First-principles data

low-cristobalite SiO2(101) (single-silanol coverage: 4.9 nm⁻²), band of the Si-O stretch of OH bonded to Si (mixed with the motion of the slab's own bonds; bend of OH bonded to Si; 5 modes per cell) at the reacting site before the step O-Ru(C5H5)* + HCOOH → O-Ru(O2CH)* + CpH (earlier: RuCp2 binds at O-H and loses Cp as CpH), lateral cell size 1.6 nm² / rev-vdW-DF2 / mean bond length ⟨r⟩ of the stretching bonds: 1.644 Å